Computed values

crystal  symmetry  case  lab value  method  remark  surface formation energy [J/m²]
RuCuAl4  R-3m  (11-20) surface, 4.1 Å film  -  PBE  doubtful: it includes the strain energy of another functional's geometry  1.47
bcc indium (001)  -  5.7 Å film  In (I4/mmm): mean surface energy = 0.674 J/m² (high temperature, near melting point)  r2SCAN  doubtful: it includes the strain energy of another functional's geometry  0.47
orthorhombic IrSbTe (100)  Pca21, no. 29  6.4 Å film  -  PBEsol  -  1.09
rock-salt InSe  Fm-3m  (110) surface, 6.3 Å film  -  r2SCAN  doubtful: it includes the strain energy of another functional's geometry  0.33
rhombohedral K4HgP2 (11-20)  R-3m, no. 166  5.6 Å film  -  r2SCAN  doubtful: it includes the strain energy of another functional's geometry  0.28
WSiGe  Pmmn  (010) surface, 8.0 Å film  -  PBE  doubtful: it includes the strain energy of another functional's geometry  1.83
tetragonal Ga2AlSb3 (100)  I-4m2, no. 119  6.6 Å film  -  PBE+D4  doubtful: it includes the strain energy of another functional's geometry  0.72
trigonal Fe2Ni (10-10)  P-3m1, no. 164  3.5 Å film  -  PBEsol  doubtful: it includes the strain energy of another functional's geometry  2.55